First-principles data

Formula & Symmetry & Theory & Result & experiment \\
\hline
zinc-blende CuI & - & GGA-PBEsol & Hill shear modulus 16.70 GPa; E$_{VRH}$ 45.16 GPa; C$_{11}$ 63.79 GPa; C$_{12}$ 44.45 GPa; C$_{44}$ 24.07 GPa & C11 45.1 GPa (sphalerite), C12 30.7 GPa (sphalerite), C44 18.2 GPa (sphalerite) \\
Pb3Hg2SeTe4 & R-3m & GGA-PBEsol & Hill shear modulus 11.36 GPa; E$_{VRH}$ 31.72 GPa; C$_{11}$ 68.45 GPa; C$_{12}$ 43.37 GPa; C$_{13}$ 42.18 GPa; C$_{33}$ 63.94 GPa & - \\
AlNaP$_{2}$Se$_{6}$ & C2 & vdW-DF2 & Hill shear modulus 11.03 GPa; E$_{VRH}$ 28.32 GPa; isotropic Poisson ratio (VRH) 0.284 & - \\
Ag$_{2}$CuScY$_{2}$O$_{6}$ & C2 & GGA-PBEsol & Hill shear modulus 35.43 GPa; E$_{VRH}$ 97.18 GPa; highest phonon frequency at q = 0 for the cell used in the calculation 637.7 1/cm; mixing enthalpy with respect to C2/m Y$_{2}$ScCu$_{3}$O$_{6}$ and C2/m Y$_{2}$ScAg$_{3}$O$_{6}$ 12.85 meV/atom; isotropic Poisson ratio (VRH) 0.372; isotropic aggregate V$_{P}$ 5.585 km/s & - \\